Simulation summary

At the r2SCAN+rVV10 level, tetragonal RbFe2Cl2F5 (P4/mbm, #127) shows a volume of 17.9 Å³ per atom.
At the r²SCAN level, BaRh3In2 (P6mm) (no spin) shows a volume of 21.1 Å³ per atom.